compound & functional & remark & result \\
\hline
WSi3 on amorphous ZrO2 & r2SCAN & a learned potential made the glass & electrode work function (WF) after interface cleavage 4.69 eV; unrelaxed interfacial separation energy per unit area 1.88 J/m^2 \\
Cu (001)/CaTiO$_{3}$ (001) stack & r2SCAN+rVV10 & - & interface spacing 1.78 Å \\